{"formula": "amorphous Ga-Zn mixed oxide with a molar Ga-to-Zn ratio of 1:5", "case": "nearest metal to an H on metal at an O vacancy holding two H (charge 0)", "xc": "r2SCAN ΔSCF", "remark": "not checked against measurements; a learned potential made the glass; most sites include a lasting rearrangement of the glass", "Ga 2p XPS binding-energy shift from the element's average in the defect-free film (mean over 6 Ga-occupied sites) [eV]": 0.07, "Ga 2p XPS binding-energy shift from the element's average in the defect-free film (lowest of 6 sites occupied by Ga) [eV]": -0.12, "shift in Ga 2p core-electron binding energy (ΔCEBE) from the Ga average of the film without defects, maximum of 6 gallium sites [eV]": 0.44, "Ga 2p XPS BE shift variability between sites where the probed atom is Ga (1 SD, n = 6) [eV]": 0.21, "Zn 2p XPS binding-energy shift from the element's average in the defect-free film (mean over 10 Zn-occupied sites) [eV]": 0.30, "Zn 2p XPS binding-energy shift from the element's average in the defect-free film (lowest of 10 sites occupied by Zn) [eV]": -0.10}
{"formula": "amorphous Ga-Zn mixed oxide with a molar Ga-to-Zn ratio of 1:2", "case": "O atom (bonded to 1 Ga and 3 Zn; 2.65 Å from the defect) at an O vacancy holding one H (charge -1; as H on metal; the missing O was bonded to 1 Ga and 2 Zn; nearest metals Zn at 1.3 Å, Zn at 2.0 Å, Ga at 2.7 Å, Ga at 3.2 Å and Ga at 3.4 Å)", "xc": "LAK on r2SCAN geometries", "remark": "such values missed their lab check; a learned potential made the glass; metals trap two of the electrons, and in HSE06 such forms are almost never as stable as charge +1", "nuclear quadrupole coupling constant C_Q of ¹⁷O [MHz]": -3.13}
{"formula": "gas-phase dissociative electron attachment e⁻ + MoCpCl2 → MoCpCl⁻ + Cl", "xc": "CCSD(T)//ωB97X-D3(BJ)", "remark": "not checked against measurements", "thermochemical reaction threshold ΔE(0 K) [eV]": 2.81}
{"formula": "ruthenium", "sg": "P63/mmc, hexagonal", "case": "H-N pair (interstitial H and interstitial N), supercell of 96 sites, d(H–N) = 5.06 Å, no host neighbors in common, CN(H–Ru) = 6, CN(N–Ru) = 6", "xc": "r2SCAN", "remark": "not checked against measurements", "binding energy Eb (positive values indicate an attractive interaction) [eV]": -0.014}
{"formula": "(0001) face of beta-Si3N4 carrying 6.0 NH2 sites and 6.0 NH sites per nm²", "case": "gain peak (mostly the symmetric N-H stretch of weakly hydrogen-bonded NH2 bonded to Si; the lower in wavenumber of 2 such) in the infrared difference spectrum (after less before, reacting groups only, field normal to the surface, 20 cm-1 line width) of the step N-H* + Mo(NtBu)2(NMe2)2 → N-Mo(NtBu)2(NMe2)* + HNMe2, lateral cell size 1.5 nm²", "xc": "r2SCAN+rVV10", "remark": "such values missed their lab check in r2SCAN+rVV10; the product may have lower forms", "harmonic frequency ω [cm-1]": 3456}
{"formula": "pre-reaction complex of the gas-phase ligand exchange InHF2 + AlH3 → InH2F + AlH2F", "case": "singlet state", "xc": "ωB97X-D3(BJ)", "ΔS with respect to the free reactants at 298 K and 1 bar [J/(mol K)]": -145.4, "r_In–Al (extra reactant–reactant bond) [angstrom]": 2.69, "Mayer bond order (MBO) of the additional In–Al bond linking the reactants": 0.34, "r_H–Al (extra reactant–reactant bond) [angstrom]": 1.77, "Mayer bond order (MBO) of the additional H–Al bond linking the reactants": 0.51, "sum of Hirshfeld charges on the atoms of the first reactant [e]": -0.04}
{"formula": "periclase (magnesium oxide)", "case": "defect pair of a Ga atom occupying a Mg lattice site and a Ga atom occupying a Mg lattice site (Ga_Mg–Ga_Mg), charge +1, spin 1/2, about C2v symmetry, nucleus: Ga with 6 O at 2.07 to 2.27 Å, part of the defect and with the most spin", "xc": "HSE06", "remark": "this charge is never the stable one", "⁶⁹Ga quadrupolar coupling constant CQ [MHz]": -1.41, "electric field gradient asymmetry parameter": 0.58, "net unpaired spin inside the atomic Voronoi polyhedron [electrons]": 0.373, "PAW-sphere s spin population of the atom [electrons]": 0.367, "local p-channel spin population (PAW-sphere projection) [electrons]": 0.015, "d-orbital spin population in the atom's PAW sphere [electrons]": -0.003}
{"formula": "La,Cl-codoped polar orthorhombic Hf0.5Zr0.5O2 (Pca2₁) with La on 6.25% of cation sites and Cl on 3.12% of anion sites", "case": "σ = 0, Hf15Zr15La2O62Cl2 SQS (one configuration), homogeneous P reversal through Pbcm, O anions traversing the metal planes", "xc": "LDA", "remark": "the same calculation in r2SCAN+rVV10 missed its lab check; real films switch at far lower fields", "intrinsic switching field from the maximum slope of the energy path, forward [MV/cm]": 14.8, "ideal coercive field from the steepest point of the switching energy profile, backward [MV/cm]": 13.6}
{"formula": "dissociation of adsorbed CH3CH2I into adsorbed CH3CHI and H on I-precovered Ir(111) (4.8 I atoms per nm²)", "case": "simulation cell of 1.03 nm² in the surface plane", "xc": "optB88-vdW//rev-vdW-DF2", "remark": "the same calculation in rev-vdW-DF2 missed its lab check on clean surfaces' barriers", "forward activation barrier from the adsorbed reactant [eV]": 1.07, "transition-state energy relative to the gas-phase reactant [eV]": 0.38, "difference in gas-referenced transition-state energy between the covered and clean surfaces (covered − clean) [eV]": 0.68}
{"formula": "amorphous SiO2 surface with OSiMe3 and OH coverages of 2.1 and 2.1 nm⁻², respectively", "case": "etch step (*O)3Si(OSi(CH3)3) + HCl(g) → (*O)3SiCl + Si(CH3)3(OH)(g) (HCl replacing OSi(CH3)3), surface Si with pre-reaction bonds to O of 1.59, 1.61, 1.65 and 1.65 Å, of which the 1.59 Å one breaks, lateral cell area 1.45 nm²", "xc": "r2SCAN+rVV10", "remark": "not checked against measurements; one patch of a glass that a learned potential made; one site of one small amorphous model", "E_ads of the reactant (negative if bound) [eV]": -0.40, "ΣE(isolated products) − ΣE(isolated reactants) [eV]": 0.61, "E(adsorbed products) − E(separated reactants) [eV]": 0.13, "desorption energy E_des of the volatile product [eV]": 0.48}
{"formula": "amorphous InGaZnO4 of low density (5.24 g/cm³)", "case": "O atom (bonded to 1 In, 1 Ga and 1 Zn; 2.77 Å from the defect) at an O vacancy (charge +2; the missing O was bonded to 1 In and 2 Ga; nearest metals Ga at 2.0 Å, In at 2.6 Å, Zn at 2.8 Å, Ga at 2.8 Å and Ga at 3.2 Å)", "xc": "r2SCAN", "remark": "not checked against measurements; a learned potential made the glass; includes a lasting rearrangement of the glass; without the cell's charged background, about 0.2 eV higher per unit of positive charge; with the core hole its sign may differ", "O 1s XPS binding energy shift (initial-state approximation) referenced to the mean of all O sites in the defect-free film [eV]": 0.06, "O 1s binding energy shift in the initial-state approximation, relative to the same atom without the defect [eV]": 0.23}
{"formula": "gaseous InMe2(SiCl3)", "case": "name: dimethyl(trichlorosilyl)indium", "xc": "binary-encounter-Bethe (BEB) theory on G0W0 levels//ωB97X-D3(BJ)", "remark": "this method missed its lab check", "maximum of the total ionization cross section σ_ion(E) for electron collisions [Å²]": 24.3}